{"compound": "TiAg3Te4", "space_group": "P-43m, No. 215", "method": "DFT (LDA)", "calculated VBM–CBM gap [eV]": 0.00}
{"compound": "WIn2BiO8", "space_group": "Cmmm, No. 65", "method": "MS1", "calculated VBM–CBM gap [eV]": 0.00}
{"compound": "zinc-blende CdS", "space_group": "F-43m", "system": "+3% biaxial strain in the (111) plane, other dimensions held", "method": "Stillinger-Weber (force field)", "elastic strain energy [meV per atom]": 20.38, "direction-averaged in-plane stress σip (positive for tension) [GPa]": 4.152}
{"compound": "Y3As2", "space_group": "R-3m, No. 166", "method": "PET-OMat-S (machine-learned potential)", "remark": "without LO-TO splitting", "highest phonon wavenumber at q = 0 (without LO–TO splitting) [cm-1]": 204}
{"compound": "La3CdAl3Ge2", "space_group": "P-62m, No. 189", "method": "WC", "average DOS within approximately ±0.2 eV of the Fermi level [states/eV per atom]": 0.383}
{"compound": "TaCrC", "space_group": "P3m1", "system": "+1.5% biaxial strain in the (11-20) plane, other dimensions held", "method": "optB88-vdW", "calculated VBM–CBM gap [eV]": 0.00}
{"compound": "niobium diarsenide", "space_group": "C2/m, No. 12", "system": "+1.5% biaxial strain in the (001) plane", "method": "optB86b-vdW", "elastic strain energy [meV per atom]": 6.965, "direction-averaged in-plane stress σip (positive for tension) [GPa]": 3.842}
{"compound": "AlB4N5", "space_group": "I-4m2, No. 119", "system": "-0.75% biaxial strain in the (001) plane", "method": "DFT-PBEsol", "volume per atom [Å^3/atom]": 6.6}
{"compound": "Sb2S2Se", "space_group": "R-3m, No. 166", "system": "-0.75% biaxial strain in the (0001) plane", "method": "DFT (LDA)", "remark": "doubtful: it relaxed to a cell whose proportions differ from the given one's by over 8%", "volume per atom [Å^3/atom]": 23.8}
{"compound": "ZrRuIr6", "space_group": "P4/mmm, No. 123", "method": "DFT-PBEsol", "remark": "without LO-TO splitting", "highest phonon wavenumber at q = 0 (without LO–TO splitting) [cm-1]": 236}
{"compound": "Y2ScInN4", "space_group": "Cmmm, No. 65", "method": "DFT-r2SCAN", "enthalpy of formation [eV atom⁻¹]": -1.50}
{"compound": "Sr2RuAlO6", "space_group": "Fm-3m", "system": "+0.5% biaxial strain in the (001) plane", "method": "MS1", "remark": "not the ground state", "volume per atom [Å^3/atom]": 11.7}
{"compound": "In3GaAlP5", "space_group": "R3m, No. 160", "method": "DFT-HSE06", "remark": "doubtful: it includes the strain energy of another functional's geometry", "enthalpy of formation [eV atom⁻¹]": -0.42}
{"compound": "K2Li2SeTe", "space_group": "P4mm, No. 99", "method": "DFT-PBEsol", "volume per atom [Å^3/atom]": 26.4}
{"compound": "Zr2FeZn3", "space_group": "R-3m, No. 166", "method": "DFT-PBEsol", "average DOS within approximately ±0.4 eV of the Fermi level [states/eV per atom]": 0.921, "largest on-site spin moment [μB]": 1.729}
{"compound": "Lu2CrO6", "space_group": "I-42m, No. 121", "method": "DFT-PBEsol", "B0 [GPa]": 143}